Computed values

A C atom (in C5H14OSbSiTe; bonded to 2 H, O and C) of the adsorbed product of the step O-Sb(OEt)2* + Te(SiMe3)2 → O-Sb(OEt)(Te(SiMe3))* + SiMe3(OEt) (earlier: Sb(OEt)3 binds at O-H and loses OEt as EtOH) on α-cristobalite SiO2(101) with 4.9 Q³ silanols/nm² (adsorbed at an areal density of 0.61/nm²) was studied in PBEsol ΔSCF on r2SCAN+rVV10 geometries (remark: not checked against measurements; the product may have lower forms; less sure, as electrons probably drifted into a level that the hole pulls down), where its core-level C 1s binding-energy shift (relative to C bonded to 2 H, O and C in gaseous Sb(OEt)3) equals 0.06 eV.

Within PBEsol ΔSCF on r2SCAN+rVV10 geometries, a C atom (bonded to 2 H, C and Ru) of intact adsorbed RuCpEt(CO)2 on hydroxyl-covered monoclinic HfO2(-111) with OH densities of 2.3 nm⁻² (terminal) and 2.3 nm⁻² (bridging) (adsorbed at an areal density of 0.76/nm²) (remark: not checked against measurements) is found to have a core-level C 1s binding-energy shift (relative to C bonded to 2 H, C and Ru in gaseous RuCpEt(CO)2) of -0.34 eV.

Within r2SCAN ΔSCF, the C-La pair (CAl–LaAl) in α-alumina (R-3c) (charge +1, atom: C with 3 O at 1.29 to 1.30 Å and 1 La at 3.26 Å, part of the defect) (remark: such values missed their lab check; less sure, as charge may have moved towards the hole) is found to have a C 1s binding energy minus that of carbon substituting for aluminum in charge state +1 of -0.13 eV and a final-state contribution to the C 1s core-level shift relative to C on the Al site in charge state +1 of -0.11 eV.

Within PBEsol ΔSCF on r2SCAN+rVV10 geometries, a C atom (in C5HF6O2; bonded to 3 F and C; one of 2 alike) of reacted hexafluoroacetylacetone (enol) (split into C5HF6O2 (on N and Si) and H (on N)) on bare (0001)-oriented β-Si3N4 surface (adsorbed at an areal density of 0.67/nm²) (remark: not checked against measurements; the surface is metastable, as it has a lower form; other products may be lower) is found to have a C 1s BE shift relative to the free Hhfac molecule (C bonded to 3 F and C), 2-atom average of -1.71 eV.